Mg3Pd2In2 in R-3m / r2SCAN / unscreened Drude plasma frequency ħω_p 6.30 eV / smallest eigenvalue of the unscreened plasma frequency tensor 3.51 eV / lowest bulk plasmon energy 12.47 eV / negative of the ratio of the real to the imaginary part of the permittivity at 633 nm 0.20 / percentage of solar radiation absorbed by an opaque slab 32 % / luminous transmittance T_lum for a 10 nm thin film 23 %
RbBaRhF6 in F-43m / r2SCAN / first-neighbor distance r(Rh–F) 1.97 Å / first-neighbor distance r(Ba–F) 2.92 Å / first-neighbor distance r(Rb–F) 2.92 Å